Computed values

CsHgBrI2(010) surface (space group P21/m), 6.7 Å film / r²SCAN / specific surface energy: 0.1 J/m2
Mo5Pt4(110) surface (space group I4/mmm), 11.8 Å film / MEAM (force field) / specific surface energy: 2.4 J/m2
CsO3Br (space group R3m), (11-20) surface, 12.9 Å film / r²SCAN+D4 / specific surface energy: 0.3 J/m2
Ca2Pd3Sb(10-10) surface (space group P63/mmc), 9.7 Å film / PBEsol / specific surface energy: 1.1 J/m2
Zr4TiZn5(110) surface (space group P4/mmm), 9.2 Å film / PET-OMAD-S (machine-learned potential) / specific surface energy: 1.8 J/m2
Na5InO4(010) surface (space group Pmmn), 7.6 Å film / HSE06 / specific surface energy: 0.7 J/m2
BeP2(001) surface (space group C2/c), 3.7 Å film / HSE06 / specific surface energy: 1.5 J/m2
Mn2Fe4Ni(0001) surface (space group R-3m), 13.9 Å film / MEAM (force field) / specific surface energy: 2.1 J/m2